First-principles data

Crystal & Symmetry & System & Method & Remark & Result \\
\hline
β-gallium oxide & C2/m & Zn–Cl defect pair (Zn_Ga–Cl_O), charge +1, spin 1/2, on the Ga site with 4 O at a mean 1.84 Å and the O site with 3 Ga at a mean 1.91 Å, about C1 symmetry, nucleus: Ga with 4 O at 1.81 to 1.89 Å, 3.26 Å from the atom with the most spin & r²SCAN on HSE06 geometries & the sign means little, as η is near 1 & e²qQ/h for ⁶⁹Ga -24.9 MHz \\
hexagonal gallium nitride & - & Au-on-Ga substitution, charge 0, spin 1, about Cs symmetry, nucleus: Ga with 4 N at 1.93 to 1.95 Å, 3.34 Å from the atom with the most spin & PBEsol on HSE06 geometries & the ground state is unsure & e²qQ/h for ⁶⁹Ga 6.34 MHz; net unpaired spin inside the atomic Voronoi polyhedron 0.004 electrons \\
monoclinic zirconia & P2_1/c & Nb–Ga defect pair (Nb_Zr–Ga_Zr), charge +1, spin 1/2, about C1 symmetry, nucleus: Ga with 6 O at 1.91 to 2.15 Å, part of the defect, 2.15 Å from the atom with the most spin & HSE06 & a lower, rearranged state exists & e²qQ/h for ⁶⁹Ga 22.2 MHz; asymmetry parameter η 0.77; net unpaired spin inside the atomic Voronoi polyhedron -0.007 electrons; PAW-sphere s spin population of the atom -0.003 electrons; integrated p spin density inside the atomic PAW sphere -0.005 electrons; N_d↑ − N_d↓ in the atom's PAW sphere -0.001 electrons \\
sapphire (alumina) & - & vacancy–Ga defect pair (V_Al–Ga_Al), charge -2, spin 1/2, about C1 symmetry, nucleus: Ga with 6 O at 1.81 to 2.19 Å, part of the defect, 4.13 Å from the atom with the most spin & PBEsol on HSE06 geometries & - & e²qQ/h for ⁶⁹Ga -16.8 MHz; net unpaired spin inside the atomic Voronoi polyhedron 0.001 electrons \\
rutile SnO2 & P42/mnm & Ga on Sn's site next to Zn on Sn's site, charge -2, spin 1/2, about Cs symmetry, nucleus: Ga with 6 O at 1.93 to 2.09 Å, part of the defect, 2.09 Å from the atom with the most spin & DD-PBE0 on HSE06 geometries & - & e²qQ/h for ⁶⁹Ga -8.29 MHz; net unpaired spin inside the atomic Voronoi polyhedron -0.007 electrons \\
HfZrO4 & Pc & Ga on Hf's site next to Sc on Hf's site, polar orthorhombic phase, Hf and Zr in alternate (001) planes, charge -1, spin 1/2, about C1 symmetry, nucleus: Ga with 6 O at 1.98 to 2.06 Å, part of the defect, 2.0 Å from the atom with the most spin & PBEsol on HSE06 geometries & this charge is never the stable one & e²qQ/h for ⁶⁹Ga 11.4 MHz; net unpaired spin inside the atomic Voronoi polyhedron -0.007 electrons \\
wurtzite AlN & P63mc & Ga on Al's site next to Mg on Al's site, charge 0, spin 1/2, about Cs symmetry, nucleus: Ga with 4 N at 1.92 to 1.96 Å, part of the defect, 1.96 Å from the atom with the most spin & PBEsol on HSE06 geometries & - & e²qQ/h for ⁶⁹Ga 15.4 MHz; net unpaired spin inside the atomic Voronoi polyhedron 0.000 electrons \\